Computed values

Ti₃SiO₈ (#8), neutral titanium vacancy (4-fold site), 36 atoms/cell by PBEsol -> net spin moment of the cell 4 μB, largest spin moment on one atom 1.075 μB
cadmium tin telluride CdSn₃Te₄ (#123), copper-on-tin substitution (site 1 of 2), 1 out of 12 by LDA (remark: doubtful: it includes the strain energy of another functional's geometry) -> substitution energy 1.17 eV
Mg2Rh6C (Fm-3m), P substituting for C, 1 in 4 by r2SCAN+SOC -> density of states within about 0.4 eV of the Fermi level 0.758 states/eV per atom
intermetallic V₂MnRu₃ (110) (#123), t_film = 8.5 Å by PBEsol (remark: not the ground state) -> surface energy 2.72 J/m2